Simulation summary

Compound & Space group & System & Functional & Remark & Result \\
\hline
β-Ga2O3 & C2/m & In on Ga's site next to interstitial Li, charge +1, on the Ga site with 6 O at 1.94 to 2.07 Å, atom: Li with 4 O at 1.74 to 2.28 Å and 3 Ga at 2.33 to 2.56 Å, part of the defect & r²SCAN ΔSCF & such values missed their lab check, which had only other elements & Li 1s core-level binding energy shift relative to substitutional Li on the Ga site in charge state -2 2.04 eV; initial-state contribution to the Li 1s core-level shift relative to substitutional Li on the Ga site in charge state -2 2.51 eV; final-state contribution to the Li 1s core-level shift relative to Li on the Ga site in charge state -2 -0.47 eV \\
cubic zinc selenide & - & Li dopant on a Zn site next to a Zn monovacancy (Li$_\text{Zn}$–V$_\text{Zn}$), charge -1, atom: Li with 4 Se at 2.44 to 3.13 Å, part of the defect & PBEsol ΔSCF on r²SCAN geometries & such values missed their lab check, which had only other elements & Li 1s core-level binding energy shift relative to substitutional Li on the Zn site in charge state -1 0.85 eV \\